{"formula": "β-tridymite O2Si", "xc": "PBEsol", "energy of formation [eV per atom]": -2.75, "measured": "O2Si (alpha, P3121): formation enthalpy = -910.94 kJ/mol (298 K)"}
{"formula": "Ta3Co8Al", "sg": "C2/m", "xc": "MACE-MPA-0 (machine-learned potential)", "energy of formation [eV per atom]": -0.27}
{"formula": "HfSiC2", "sg": "P3m1", "xc": "PBEsol", "energy of formation [eV per atom]": -0.09}
{"formula": "GeP", "sg": "C2/m", "case": "freestanding sheet, thickness of 2 layers", "xc": "PBE+D3(BJ)", "ionization potential [eV]": 4.92}
{"formula": "GeO6Si2", "sg": "C2", "case": "neutral vacant Ge site, 36 atoms per supercell, pure elements as reference", "xc": "WC", "remark": "doubtful: it includes the strain energy of another functional's geometry", "defect formation energy [eV]": 12.15}
{"formula": "rock-salt CGe(001)", "sg": "Fm-3m", "case": "t_film = 10.9 Å", "xc": "LDA", "remark": "doubtful", "density of states within about 0.2 eV of the Fermi level [states/eV per atom]": 0.342}
{"formula": "HfMn2O6Ti", "sg": "R3", "xc": "LDA", "largest spin moment on one atom [μB]": 4.041}
{"formula": "ZnCuF4", "sg": "I4/mcm", "xc": "SevenNet-0 (machine-learned potential)", "volume [Å³ per atom]": 11.1}